Calculated properties

- rutile SnO2, Tc dopant on a Sn site, charge +1, spin 1, about C2h symmetry, nucleus: Sn with 6 O at 2.06 to 2.10 Å, 3.73 Å from the atom with the most spin, mean of 2 alike: PBEsol on HSE06 geometries (remark: the isotropic part lacks core polarization) a_iso(¹¹⁹Sn) -40.7 MHz, A_dip(¹¹⁹Sn) (A∥ = A_iso + 2A_dip) -1.98 MHz